Calculated properties

formula  space group  case  functional  remark  result
Sn2As2Te5  #164  (0001) plane strained biaxially by -1%  revPBE0  doubtful  calculated VBM–CBM gap 0.79 eV
Zn4SeSPo2  #82  +2% strain applied along the [110] axis  DFT-HSE06  -  lattice constant c 11.69 angstrom; crystal density 6.197 g/cm3; average nearest-neighbor distance 2.486 angstrom; smallest first-neighbour distance of zinc 2.385 angstrom; longest Zn–neighbour distance in the first coordination sphere 2.758 angstrom
MgHfN2  #166  -  DFT-r2SCAN  without LO-TO splitting  maximum zone-center phonon frequency (no LO-TO splitting) 661 cm-1
Zr2TaSe4Te2  #12  -  PET-OMAD-S (machine-learned potential)  -  cell volume per atom 25.2 Å^3/atom